Calculated properties

[r2SCAN with HSE06 band edges] HfSiO4 (I41/amd), F on O's site, in the growth that favours it most: defect formation energy ΔHD,q (q = +1, EF = EV) = -3.30 eV, defect formation energy ΔHD,q (q = -1, EF = EV) = 7.49 eV
[DFT-r2SCAN] AuSn (Cmcm), neutral Sn vacancy, Sn-rich: energy of formation = 0.5 eV
[DFT-r2SCAN] ullmannite-type BiIrSe (110), top layer half a layer of Se, then Ir: theoretical surface gap = 0.00 eV
[r2SCAN with HSE06 band edges] SrSnSi3O9 (P-6c2), lithium incorporated on the strontium sublattice (LiSr) (remark: further charges may be stable): zero-phonon energy for electron capture at a centre of charge 0 = 4.05 eV, relaxation energy for electron capture in charge state 0 = 1.41 eV, luminescence band maximum for radiative capture of an electron by the defect with charge 0 = 2.64 eV, full width at half maximum of the emission band at room temperature for electron capture at charge 0 = 0.82 eV
[DFT-r2SCAN] ZrRh3B (Pm-3m), (100) surface, ending in half a plane of ZrRh over Rh2B: directionally averaged tensile surface stress = 3.0 N/m
[DFT-HSE06] Pd3P2S8 (P-3m1), nitrogen incorporated on the sulfur sublattice (NS), on the 6i (0.18, 0.82, 0.19) site: ε(0/-) − Ev = 1.13 eV, Ec − ε(0/-) = 1.47 eV
[DFT-r2SCAN] EuCu2Sn2 (001) (C2/m), top layer Sn, then Cu: surface formation energy = 1.2 J m⁻²
[DFT-HSE06] Si, substitutional germanium dopant (GeSi) (remark: shallow levels aren't counted): only stable defect charge = 0 e
[r2SCAN+rVV10] tetragonal TlS (I4/mcm), (110) surface, ending in half a plane of Tl over S: directionally averaged tensile surface stress = 0.2 N/m
[DFT-r2SCAN] NbFe4Ru (F-43m), (100) surface, ending in Ru over 2 Fe: electron work function = 4.5 eV
[r2SCAN with HSE06 band edges] BaGe2 (Pnma), indium incorporated on the germanium sublattice (InGe), 4c site (0.42, 0.25, 0.59), most favorable growth conditions for this defect: defect formation energy ΔHD,q (q = -1, EF = EV) = 1.15 eV
[DFT-r2SCAN] Hf3GeO8 (P-43m), (100) surface, ending in 2 O over HfGe, from the bulk band edges: EA = 3.1 eV
[DFT-r2SCAN] CuMg2V2O8 (P21/c): first-neighbor distance r(V–O) = 1.66 Å, first-neighbor distance r(Cu–O) = 1.94 Å, first-neighbor distance r(Mg–O) = 2.02 Å
[r2SCAN+rVV10] Cd3ZnSe4 (P-43m): theoretical energy band gap = 1.2 eV
[DFT-r2SCAN] CuPSe (Pnma), (011) surface, ending in CuP over Se: surface formation energy = 0.3 J m⁻²
[DFT-HSE06] BiCu2O4 (211) (I41/a), top layer O, then BiO, from the bulk band edges: EA = 5.1 eV
[r2SCAN+rVV10] SO3 (P21/c), (10-1) surface, ending in 2 O over S, from the bulk band edges: EA = 3.5 eV
[r2SCAN+rVV10] Cd7ZnTe8 (210) (F-43m), top layer 2 Te (out of 3 Te), then Cd3Zn, from the bulk band edges: ionisation energy = 5.8 eV
[r2SCAN+rVV10] Hg0.933Ti0.067Se (F-43m), chemically disordered alloy: volume per atom = 29 Å3/atom
[DFT-r2SCAN] α-Ti (10-11) (P63/mmc), top layer Ti, then Ti: electron work function = 4.0 eV; vs expt.: Ti (P63/mmc): work function = 4.33 eV (clean surface in vacuum)
[DFT-r2SCAN] Fe3CoB4 (001) (Pm), top layer Co, then B: electron work function = 4.4 eV
[r2SCAN with HSE06 band edges] tetragonal MgF2, oxygen incorporated on the fluorine sublattice (OF), in the growth environment that most promotes this defect: defect formation energy ΔHD,q (q = +3, EF = EV) = 0.14 eV, defect formation energy ΔHD,q (q = +2, EF = EV) = 0.21 eV, defect formation energy ΔHD,q (q = 0, EF = EV) = 1.57 eV, defect formation energy ΔHD,q (q = -1, EF = EV) = 6.73 eV
[r2SCAN+rVV10] C18H30CdN4O6S2 (110) (P-1), top layer H (out of C3H), then H, H (out of CNH), C (out of CH), H, half a layer of H, H (out of CH), CN (out of CNH), CH, 2 H, OH3, 3 C (out of C3H) and C, from the bulk band edges: ionisation energy = 5.1 eV
[DFT-r2SCAN] V8O15 (001) (P-1), top layer O, then V2O, O, O and O: electron work function = 4.8 eV